Simulation summary

Formula & System & Functional & Remark & Result \\
\hline
pristine GaP(110) & reaction InCH3(g) → InCH3* (adsorption of a growth species), lateral cell size 1.25 nm² & HSE06-D3(BJ)//r2SCAN+rVV10 & not checked against measurements & ΔEad, negative if the adsorbate is bound -2.15 eV \\
atomic silicon on the (111) surface of ferromagnetic nickel & Si coverage 2.1 atoms/nm², lowest-energy site & rev-vdW-DF2 & this method missed its lab check on pure metals & adsorption energy of Si relative to elemental solid Si, negative if exothermic -0.61 eV \\
Si* on Cu(100) & Si coverage 1.7 atoms/nm², lowest-energy site & RPBE on rescaled rev-vdW-DF2 geometries & the same calculation in rev-vdW-DF2 missed its lab check on pure metals & adsorption energy of Si relative to elemental solid Si, negative if exothermic 0.12 eV \\
atomic P on the Si/Ti-terminated C54-TiSi2(131) surface & a < b < c setting, P coverage 1.4 nm⁻², lowest-energy site & BEEF-vdW on rescaled rev-vdW-DF2 geometries & the same calculation in rev-vdW-DF2 missed its lab check on pure metals & Ead of P with μ_P = E(PH3) − (3/2) E(H2) (gas-phase molecules, negative if exothermic) -1.70 eV \\